O vacancy with 2 added H atoms near the amorphous SiO2/amorphous InGaZnO4 interface (1.3 Å into the amorphous InGaZnO4 from interface 1) was studied in DFT-r2SCAN (remark: one site in one model; shallow levels aren't counted; the passivant doesn't stay bonded at the defect; includes a wider rearrangement of the stack), where its stable charge state q for any EF in the a-InGaZnO4 gap equals 4 e.